Calculated properties

Y2Ni4CuP3 (P-4m2), neutral Cu vacancy, 40-atom cell by r2SCAN -> average outward displacement of the defect's nearest neighbors -0.245 Å, maximum host-atom displacement 0.246 Å
SiTiW (Pnma), neutral silicon-on-tungsten antisite, 24 atoms per supercell by r2SCAN -> average outward displacement of the defect's nearest neighbors -0.019 Å, maximum host-atom displacement 0.092 Å
In2Se (P6_3/mmc), neutral selenium vacancy, 24 atoms per supercell by r2SCAN -> average outward displacement of the defect's nearest neighbors -0.399 Å, maximum host-atom displacement 0.405 Å
HfZrAu2Ge4 (P4mm), neutral Hf vacancy, 32-atom cell by r2SCAN -> average outward displacement of the defect's nearest neighbors -0.058 Å, maximum host-atom displacement 0.082 Å
MgS3Zn2 (Cmc2_1), neutral zinc vacancy, 48 atoms per supercell by r2SCAN -> average outward displacement of the defect's nearest neighbors 0.003 Å, maximum host-atom displacement 0.065 Å
Ba2CuGeSi2 (Fmmm), neutral copper-on-silicon antisite, 24 atoms per supercell by r2SCAN -> average outward displacement of the defect's nearest neighbors 0.071 Å, maximum host-atom displacement 0.136 Å
Au2In3Sn (P-4m2), neutral In vacancy (site 3 of 3), 24-atom cell by r2SCAN -> average outward displacement of the defect's nearest neighbors 0.038 Å, maximum host-atom displacement 0.160 Å
As6B8PSb (Cm), neutral arsenic vacancy (site 4 of 6), 32 atoms per supercell by r2SCAN -> average outward displacement of the defect's nearest neighbors -0.101 Å, maximum host-atom displacement 0.674 Å
Ge7Hf10 (P-31m), neutral germanium vacancy (12-fold site), 34 atoms per supercell by r2SCAN -> average outward displacement of the defect's nearest neighbors -0.005 Å, maximum host-atom displacement 0.125 Å
Y6RuI10 (P-1), neutral Ru-on-I antisite (site 2 of 5), 34-atom cell by r2SCAN -> average outward displacement of the defect's nearest neighbors -0.018 Å, maximum host-atom displacement 0.423 Å
BaIn3Ru (Pm-3m), neutral ruthenium vacancy, 40 atoms per supercell by r2SCAN -> average outward displacement of the defect's nearest neighbors -0.256 Å, maximum host-atom displacement 0.256 Å
Mg2Ga3AlO8 (R3m), neutral O vacancy (next to 2 Ga and 2 Mg), 28-atom cell by r2SCAN -> average outward displacement of the defect's nearest neighbors -0.070 Å, maximum host-atom displacement 0.521 Å